Cs2PdSeTe in Imm2, neutral interstitial Cu (Cu_i), 35-atom cell, μi = μi(pure element) by r2SCAN+D3(BJ)-ATM → formation enthalpy 2.07 eV
Zr2TiAl in Fm-3m by TM → mean density of states in a window of roughly ±0.2 eV centred on EF 1.086 states/eV per atom, mean Fermi speed 2.276 10⁵ m/s, spin polarization near the Fermi level -11.75 %, max. atomic spin moment ms 1.271 μ_B
Cr2C in R-3m, (11-20) surface, 5.5 Å film by DFT-PBEsol → mean nearest-neighbor separation 1.883 Å, slab thickness between the outermost nuclei 4.284 Å, shortest interatomic distance 1.865 Å
TiCuAl2 in R-3m by DFT-r2SCAN → cell length a 2.829 Å, lattice constant c 52.29 Å, ρ 4.548 g/cm3, mean nearest-neighbor separation 2.676 Å, shortest interatomic distance 2.558 Å